formula, space group, case, expt., method, remark, result
cubic Hg2Ni2O7, Fd-3m, -, -, DFT (r2SCAN), -, net magnetization 0.2 μ_B/atom
tetragonal Sc2Ta2N, I4_122, -, -, DFT (r2SCAN), -, mass density 8.96 g/cm³; E_compound − E_competing phases 442 meV atom⁻¹; cohesion energy 6.19 eV atom⁻¹; electronic DOS g(EF) 0.73 per eV per atom
hexagonal MgO, P6_3/mmc, -, "MgO (Fm-3m): cohesive energy 1000 kJ/mol; MgO (rock salt, Fm-3m): density 3.579 g/cm³ (293 K, bulk density)", r²SCAN+rVV10, -, mass density 3.61 g/cm³; cohesion energy 5.32 eV atom⁻¹
rhombohedral La2YGaO6, R-3, -, -, DFT (r2SCAN), -, ΔHf -3.3 eV atom⁻¹
rhombohedral NiCr2GeO6, R3, -, -, DFT (r2SCAN), -, ΔHf -2.0 eV atom⁻¹
orthorhombic Cu2RhTiO6, Ibca, -, -, DFT (r2SCAN), -, computed band gap Eg 0.2 eV
monoclinic Ta2VN5, C2/m, -, -, DFT (r2SCAN), -, mass density 8.19 g/cm³; E_compound − E_competing phases 133 meV atom⁻¹; cohesion energy 6.62 eV atom⁻¹
(331) cubic Mg3VNiCu surface, F-43m, -, -, DFT (r2SCAN), -, surface energy σ 1.4 J/m2
tetragonal CsTi2BiTe, I4mm, -, -, DFT (r2SCAN), -, B0 27 GPa
trigonal YbHgCl2, P-3m1, -, -, HSEsol, -, computed band gap Eg 2.7 eV
triclinic Li10Ni4GeO11, P-1, -, -, r²SCAN+U, the magnetic order is undecided, net magnetization 0.0 μ_B/atom
orthorhombic ZnIn2P2Te, Pmn2_1, -, -, r²SCAN+rVV10, -, atomic volume 26 Å^3/atom
tetragonal Mg2NbN3, I4/m, -, -, DFT (r2SCAN), -, high-frequency dielectric constant ε∞ (r2SCAN) 4.59
(101) tetragonal TeO2 surface, I-42d, -, -, r²SCAN+D4, -, ionization potential 5.2 eV
monoclinic AlWO5, Pc, -, -, HSE06+D3, -, atomic volume 11 Å^3/atom
tetragonal Cr3ZnB, I4/mmm, -, -, DFT (r2SCAN), -, atomic volume 12 Å^3/atom
tetragonal Be4NiO3, P-4m2, -, -, DFT (r2SCAN), -, B0 205 GPa
Sr3Tc4O12, Im-3m, -, -, DFT (r2SCAN), -, atomic volume 13 Å^3/atom
cubic Ti4As3, I-43d, -, -, DFT (r2SCAN), -, elastic shear modulus 77 GPa; E 196 GPa
LiMn2Ga, Fm-3m, (210) surface, -, DFT (r2SCAN), -, work function φ 3.7 eV
trigonal W2NiCu, P-3, -, -, DFT (r2SCAN), -, atomic volume 13 Å^3/atom
orthorhombic CaY2HfSe6, Fdd2, -, -, DFT (r2SCAN), -, ΔHf -2.0 eV atom⁻¹
PdHfO4, P21/c, -, -, DFT (r2SCAN), -, mass density 8.31 g/cm³; E_compound − E_competing phases 75 meV atom⁻¹; cohesion energy 5.69 eV atom⁻¹
(010) orthorhombic Mn5SiO12 surface, Cmmm, -, -, DFT (r2SCAN), -, surface energy σ 1.3 J/m2